Computed values

In2AlP2As (Cm, no. 8), at a pressure of 0.5 GPa by PBEsol (remark: without LO-TO splitting) → top zone-centre optical mode 407 cm^-1
MgZr3Zn2NiAl2 (Amm2, no. 38) by PET-OMat-S (machine-learned potential) → lowest zone-center optical phonon frequency (negative if imaginary) 108.1 cm^-1
hexagonal Na3Sb (P63/mmc) by QSGW → calculated minimum vertical band gap 1.653 eV; vs experiment: band gap 1.1 eV (α)
Rb2PoI6 (I4/m, no. 87) by HSE06 → calculated bandgap 2.69 eV
Mg2SiGeP4 (I-4, no. 82) by SG4 → calculated minimum vertical band gap 1.176 eV
Hf3VN4 (Pmm2, no. 25) by HSE06 (remark: doubtful: it includes the strain energy of another functional's geometry) → formation energy -1.50 eV per atom
MoPt5 (Cmmm, no. 65), fixed FePt5 cell by LDA → electronic density of states near the Fermi level (within about 0.2 eV) 1.082 states/eV per atom
RbClF (I4/mmm, no. 139) by PET-MAD-S 1.6 (machine-learned potential) → G_Hill 7.06 GPa, VRH-averaged elastic modulus E 19.24 GPa, elastic stiffness coefficient c11 36.92 GPa, elastic stiffness coefficient c12 19.35 GPa, elastic stiffness coefficient c13 10.11 GPa, elastic stiffness coefficient c33 59.52 GPa
LiZn2ScSe4 (I-42m, no. 121), at a pressure of 0.5 GPa by PBEsol → ε(0) 9.5
Zr3As2O3 (Cmcm, no. 63) by PBEsol → formation energy -2.02 eV per atom
Ca2AuMg (P4/mmm) by PBEsol → electronic density of states near the Fermi level (within about 0.2 eV) 0.795 states/eV per atom, Fermi-surface average of vF 4.849 10⁵ m/s, G_Hill 18.14 GPa, VRH-averaged elastic modulus E 47.03 GPa, elastic stiffness coefficient c11 62.12 GPa, elastic stiffness coefficient c12 17.94 GPa
In3Ga3P5As (P3m1, no. 156) by PBEsol (remark: doubtful: the gap is so narrow that the bands may be inverted) → conduction-band effective mass 0.07 m₀